Compound, Space group, Case, Method, Result
Mg3Y2La intermetallic, "P4/mmm, No. 123", lattice fixed to that of Mg3Y2Sc, GGA-PBEsol, "near-Fermi-level density of states (DOS, window half-width ≈ 0.2 eV) 1.020 states/eV per atom"
calcium copper platinum silicide (CaCuPtSi2), "I-4m2, No. 119", "(001) biaxial strain, ε = +1.2%", LDA, "near-Fermi-level density of states (DOS, window half-width ≈ 0.2 eV) 0.443 states/eV per atom"
CdPd2Cu intermetallic, "Fm-3m, No. 225", lattice fixed to that of ZnPd2Cu, LDA, "near-Fermi-level density of states (DOS, window half-width ≈ 0.2 eV) 0.199 states/eV per atom; Fermi velocity averaged over the Fermi surface 9.115 10⁵ m/s"
Au2AgSn3In2 intermetallic, "C222, No. 21", lattice fixed to that of Au2Ni3AgIn2, r²SCAN, "near-Fermi-level density of states (DOS, window half-width ≈ 0.2 eV) 0.319 states/eV per atom"
In3N2, R-3m, -, LDA, "near-Fermi-level density of states (DOS, window half-width ≈ 0.2 eV) 0.135 states/eV per atom"
hafnium silicide (Hf3Si2), "P4/mbm, No. 127", -, OFR2, "near-Fermi-level density of states (DOS, window half-width ≈ 0.2 eV) 0.689 states/eV per atom"
TiCu2Al intermetallic, "P4mm, No. 99", -, MS2, "near-Fermi-level density of states (DOS, window half-width ≈ 0.2 eV) 0.589 states/eV per atom; Fermi velocity averaged over the Fermi surface 3.880 10⁵ m/s"
NbSi3CGe3, R3m, -, HSE06, "near-Fermi-level density of states (DOS, window half-width ≈ 0.2 eV) 0.301 states/eV per atom"
TiAgAl2 intermetallic, "Fm-3m, No. 225", -, HSE06, "near-Fermi-level density of states (DOS, window half-width ≈ 0.2 eV) 0.616 states/eV per atom; Fermi velocity averaged over the Fermi surface 3.926 10⁵ m/s"
AlMo5 intermetallic, "Cmmm, No. 65", -, vdW-DF3-opt2, "near-Fermi-level density of states (DOS, window half-width ≈ 0.2 eV) 0.805 states/eV per atom"
lanthanum aluminum germanide (LaAlGe), "I4_1md, No. 109", -, HSE06, "near-Fermi-level density of states (DOS, window half-width ≈ 0.2 eV) 0.117 states/eV per atom"
Hf2Sn intermetallic, "I4/mcm, No. 140", -, HSE06, "near-Fermi-level density of states (DOS, window half-width ≈ 0.2 eV) 0.332 states/eV per atom"